Calculated properties

We ran r2SCAN+rVV10 on (1-ethyl-1,4-cyclohexadiene)(ethylbenzene)ruthenium adsorbed on TiN(111) with a full monolayer of O at the next-layer N lattice sites and 1/3 ML H bonded to O (surface cell area 0.93 nm²) (remark: crowded by its periodic images) and found that its dipole moment change per cell upon adsorption (positive end outward = positive) is 0.01 e Å, its work function change upon adsorption is -0.02 eV, its zero-point energy (ZPE) contribution to the adsorption energy is 0.02 eV and its adsorption entropy ΔS_ads at 250 °C and 1 bar, harmonic approximation is -204 J/(mol K). We ran r2SCAN+rVV10 on tris(acetylacetonato)ruthenium adsorbed on a full inhibitor layer of aniline (bound by aniline → C6H6N* + ½ H2; 1.9 per nm²), less one molecule per cell, on Ru(0001) (clean surface) (surface cell area 1.57 nm²) (remark: not checked against measurements) and found that its ΔE_ads for the molecularly adsorbed state (negative = stable) is -3.16 eV. We ran optB88-vdW//r2SCAN+rVV10 on the reaction [C7H5O2]* + Hf(NMe2)4 → NMe2* + [C7H5O2]Hf(NMe2)3* (Hf(NMe2)4 = tetrakis(dimethylamido)hafnium) at a full inhibitor layer of benzoic acid (bound by PhCOOH + OH* → C7H5O2* + H2O; 5.0 per nm²) on amorphous HfO2 surface with an OH density of 6.7 nm⁻² (surface cell area 1.19 nm²) (remark: not checked against measurements; from a constrained structure, not a true saddle; one patch of a glass that a learned potential made) and found that its ΔE_TS (vs. separated reactants) is 5.72 eV and its E_TS − E_IS, with the adsorbed state as initial state (IS) is 6.73 eV. When the reaction O-H* + Ru(EtCp)(NC4H4) → O-Ru(EtCp)* + pyrrole (Ru(EtCp)(NC4H4) = (ethylcyclopentadienyl)(pyrrolyl)ruthenium) at a full inhibitor layer of (dimethylamino)trimethylsilane (bound by SiMe3(NMe2) + H* → SiC3H9* + C2H7N; 2.8 per nm²), less one molecule per cell, on amorphous SiO2 with 4.1 OH per nm² (1.45 nm² cell, gas at 10 Pa) is calculated with transition-state theory on optB88-vdW//r2SCAN+rVV10 (remark: not checked against measurements; one patch of a glass that a learned potential made; the slab has a lower form; with estimated vibrations), the Arrhenius activation energy for desorption of the gaseous product at 250 °C is 1.21 eV and the log10 of the desorption rate constant of the gaseous product in s⁻¹ at 250 °C is 6.1. When the reaction Hf(NMe2)4 → C8H23HfN4* + H* (by C-H scission; Hf(NMe2)4 = tetrakis(dimethylamido)hafnium) at a full inhibitor layer of acetone (bound by acetone → C3H5O* + ½ H2; 4.7 per nm²), less one molecule per cell, on W(110) (clean surface) (surface cell area 1.48 nm², p = 10 Pa) is calculated with transition-state theory on rev-vdW-DF2//r2SCAN+rVV10 (remark: not checked against measurements; assumes that the H is carried off; with estimated vibrations), the base-10 logarithm of the per-site net rate in s⁻¹ at 150 °C, assuming no competing reactions is -5.5, the base-10 logarithm of the per-site net rate in s⁻¹ at 250 °C, assuming no competing reactions is -5.8 and the base-10 logarithm of the per-site net rate in s⁻¹ at 350 °C, assuming no competing reactions is -5.9. When the reaction [C6H6N]* + MoO2Cl2 → Cl* + [C6H6N]MoO2Cl at a full inhibitor layer of aniline (bound by aniline → C6H6N* + ½ H2; 3.7 per nm²) on Cu(110) (clean surface) (surface cell area 1.08 nm²) is calculated with r2SCAN+rVV10 (remark: not checked against measurements; from a constrained structure, not a true saddle; the top may be a constrained point on the way into the layer), the ΔE_TS (vs. separated reactants) is -0.39 eV.